Formula; Symmetry; Case; Theory; Remark; Result
MgTaIrZn; F-43m; (110) surface, 8.9 Å film; PBEsol; -; surface formation energy 1.9 J/m²
TlNi3O6; C2/m, #12; (010) face, 16.9 Å thick film; BEEF-vdW; doubtful: it includes the strain energy of another functional's geometry; surface formation energy 0.9 J/m²
TaWReS6; -; Cl substituting for S (next to 1 Re and 2 W) in a sheet, 1 in 30; HSE06; doubtful; E_vac − E_VBM 5.6 eV
Bi2InSbTe6; -; (010) surface slab, thickness t ≈ 10 Å (ordered-cell indices), V substitution at the outermost Sb sites; HISS; -; calculated bandgap energy 0.0 eV
NbW2Mo3; Cmmm; (010) surface, 9.5 Å film; HSE12s+SOC; -; calculated bandgap energy 0.0 eV
PtNi2; C2/m, #12; (100) face, 11.6 Å thick film; MACE-MPA-0 (machine-learned potential); -; surface formation energy 2.3 J/m²
ordered Ba0.75Sr0.25Mg; P4/mmm, #123; Ba(Mg)^× defect (14-fold site), 32 atoms per supercell, pure elements as reference; r2SCAN; -; formation energy 0.6 eV
Zr2MoFe3; R-3m, #166; Hf(Zr) defect, 1 out of 12; PBEsol; doubtful: it relaxed to a cell whose proportions differ from the given one's by over 8%; "DOS near EF (about ±0.4 eV) 1.006 states/eV per atom; near-EF spin polarization -0.06 %; net spin magnetic moment per cell 0.194 μ_B; maximum spin magnetic moment on a single atom 1.148 μ_B"
TaWSSe3; Cm; -; HSE06+D3(BJ); -; DOS near EF (about ±0.4 eV) 0.277 states/eV per atom
NbAu2; I4/mmm, #139; (001) face, 12.1 Å thick film; r2SCAN; -; surface formation energy 1.2 J/m²
Fe2Co2Ni; R3m, #160; (11-20) face, 3.7 Å thick film; HSE12s; doubtful: it includes the strain energy of another functional's geometry; surface formation energy 1.6 J/m²
GdNiAl; P-62m, #189; (10-10) face, 17.7 Å thick film; HSE06; -; calculated bandgap energy 0.0 eV